compound, symmetry, system, theory, remark, result
Hf₂Si₂O₅N₂ (amorphous), -, "reaction Hf-O + H2 → Hf-H + H-O of one molecule with one Hf-O bond, attack on Hf (linked to 6 O, 1 N) with O leaving (linked to 1 Si, 2 Hf, at 98° and 121° to the breaking bond), for one representative linkage of 2.17 Å", PBE0-D3(BJ) on r2SCAN+rVV10 geometries, a learned potential made the glass, computed band gap at Γ of the host cell before the molecule is added 5.32 eV; computed supercell band gap at Γ with the unreacted molecule nearby 5.33 eV
HfN, Fm3̄m, "Rh diffusion via vacancies, Hf sublattice, paired with V_Hf, rich limits at the elemental references or the onset of spontaneous vacancy formation, other compounds not considered", PBEsol on r2SCAN geometries, the same calculation in r2SCAN missed its lab check; diffusion in real samples may be far faster, Hf-rich activation energy for diffusion via equilibrium vacancies 4.77 eV; N-rich activation energy for diffusion via equilibrium vacancies 2.87 eV
alpha-Al₂O₃, R3̄c, "Ptᵢ, charge +1, spin 1/2, about C1 symmetry, nucleus: O with 4 Al at 1.91 to 2.03 Å and 1 Pt at 2.31 Å, 2.31 Å from the atom with the most spin", r2SCAN on HSE06 geometries, -, ¹⁷O CQ 1.55 MHz; net unpaired spin inside the atomic Voronoi polyhedron 0.087 electrons
gas-phase abstraction SiH(N(CH3)2)3 + CH3 → SiH(N(CH2)(CH3))(N(CH3)2)2 + CH4, -, -, ωB97M-V//ωB97X-D3(BJ), -, "heat of reaction ΔH at 298 K -60.2 kJ mol⁻¹; reaction Gibbs free energy (T = 100 °C, p = 1 bar) -61.7 kJ mol⁻¹; reaction Gibbs free energy (T = 200 °C, p = 1 bar) -62.1 kJ mol⁻¹; reaction Gibbs free energy (T = 300 °C, p = 1 bar) -62.4 kJ mol⁻¹; reaction Gibbs free energy (T = 400 °C, p = 1 bar) -62.8 kJ mol⁻¹"